First-principles data

La2O2Bi2SeS3, atomically thin sheet by GGA-PBE (remark: doubtful: the cell and its end members may not have kept one structure) -> energy of mixing from LaOBiS2 and LaOBiSe2 as such sheets 14.43 meV/atom